Calculated properties

1. gas-phase dissociative electron attachment e⁻ + Sc(OH)(OEt)2 → Sc(OH)(OEt)⁻ + OEt: B2GP-PLYP-D3(BJ)//ωB97X-D3(BJ) (remark: not checked against measurements; a structure keeps a stray imaginary mode) thermochemical onset at 0 K 4.31 eV